{"compound": "YFeCrSi₂(100)", "space_group": "I-4m2, #119", "system": "film 7.7 angstroms in thickness", "method": "PBEsol", "magnetic moment [μB/atom]": 0.67}
{"compound": "Co₈Cu(001)", "space_group": "I4/mmm, #139", "system": "film 3.5 angstroms in thickness", "method": "PBEsol", "magnetic moment [μB/atom]": 1.57}
{"compound": "FeCo₆Ga₅(010)", "space_group": "Cmmm, #65", "system": "film 12.1 angstroms in thickness", "method": "PBEsol", "magnetic moment [μB/atom]": 0.46}
{"compound": "RuCoNiAl", "space_group": "I-4m2, #119", "method": "HSE06", "magnetic moment [μB/atom]": 0.98}
{"compound": "Fe2Co3Ge", "space_group": "P-3m1", "method": "LDA", "magnetic moment [μB/atom]": 1.54}
{"compound": "ZrRu₂Si₂", "system": "(100)-oriented slab, around 8 Å in thickness, indices relative to the ordered structure's axes, outermost Ru exchanged for Ni", "method": "HSE06", "magnetic moment [μB/atom]": 0.08}
{"compound": "cerium gallate", "space_group": "R-3c, #167", "method": "PBEsol+SOC", "magnetic moment [μB/atom]": 0.19}
{"compound": "RuRhCo(100)", "space_group": "I4mm, #107", "system": "film 9.2 angstroms in thickness", "method": "HSE06", "remark": "doubtful: the cells may be in different spin or electronic states, so their differences needn't come from the stated change", "magnetic moment [μB/atom]": 1.02}
{"compound": "RhMnSe₄", "space_group": "P2/m, #10", "system": "ultrathin sheet, 1-layer", "method": "r2SCAN+rVV10", "magnetic moment [μB/atom]": 0.46}
{"compound": "CaCo4In6", "space_group": "I-42m", "system": "(100) surface, 9.9 Å film", "method": "r2SCAN", "magnetic moment [μB/atom]": 0.58}
{"compound": "SrRh2O6", "space_group": "P-31m", "system": "(11-20) surface, 5.2 Å film", "method": "HSE06", "magnetic moment [μB/atom]": 0.00}
{"compound": "terbium tantalate(010)", "space_group": "C2/c, #15", "system": "film 10.9 angstroms in thickness", "method": "MGGAC", "magnetic moment [μB/atom]": 1.00}
{"compound": "Pt₃Ni", "space_group": "R-3m, #166", "method": "HSE06", "magnetic moment [μB/atom]": 0.52}
{"compound": "Sc₃CoCu₂", "space_group": "P4/mmm, #123", "method": "PBEsol", "magnetic moment [μB/atom]": 0.07}
{"compound": "Cr₅Ir", "space_group": "P4/mmm, #123", "method": "PBEsol", "magnetic moment [μB/atom]": 0.07}
{"compound": "CrMn₂Ni(110)", "space_group": "P4/mmm, #123", "system": "film 8.2 angstroms in thickness", "method": "optB88-vdW", "remark": "doubtful", "magnetic moment [μB/atom]": 1.06}